First-principles data

Crystal  Space group  System  lab value  Theory  Remark  Work function [eV]
Th2S3-type dititanium trioxide  -  (100) facet, t_film = 7.9 Å  Ti2O3 (R-3c): work function = 3.9 eV (single crystal, (10-12) face, UHV cleaved)  PBE  -  4.4
Mg3Cd  -  (111) film, about 8 Å thick, with Bi for the outermost Cd  -  PBE+D3  -  3.8
ordered W₀.₂₅Mo₀.₇₅  No. 123  (110) facet, t_film = 8.9 Å  -  PBEsol  -  4.8
PTaC2  -  sheet  -  optB88-vdW  doubtful  5.8
ordered Hf₀.₂₅Ti₀.₇₅N  No. 12  (010) facet, t_film = 6.1 Å  -  PBEsol  -  3.3
chromium(III) tantalate (CrTaO₄)  No. 65  (100) facet, t_film = 9.8 Å  -  PBE  -  4.9
CuAgInSn  No. 156  (112̄0) facet, t_film = 6.4 Å  -  revPBE  -  4.1
TaMo  -  thin (100)-oriented layer, ≈10 Å thick, Ta → Ti substitution at the outermost Ta sites  -  vdW-DF-cx  -  3.8
Hf₃ZrCN  No. 38  (010) facet, t_film = 11.3 Å  -  r2SCAN  -  3.5
tantalum(III) nitride (TaN)  -  thin (101̄0)-oriented layer, ≈7 Å thick, Ta → V substitution at the outermost Ta sites  -  LDA  -  4.2
CoPt  -  thin (001)-oriented layer, film thickness ~9 Å, {311}-oriented with respect to the parent cubic axes  -  LDA  -  5.4
iron mononitride (FeN)  -  thin (110)-oriented layer, ≈9 Å thick, Fe → Mn substitution at the outermost Fe sites  -  PBE  -  5.2
nickel monogermanide (NiGe)  -  thin (001)-oriented layer, ≈12 Å thick, Ge → Si substitution at the outermost Ge sites  -  PBE  -  4.4
CuAl2  Cmmm  (010) surface, 17.4 Å film  -  revPBE+D3(BJ)  -  4.4
ordered FeSe₀.₇₅S₀.₂₅  -  two-dimensional (2D) nanosheet  -  LDA  doubtful  4.6
aluminium diboride (AlB₂)  -  thin (112̄0)-oriented layer, ≈8 Å thick, Al → W substitution at the outermost Al sites  -  WC  -  5.3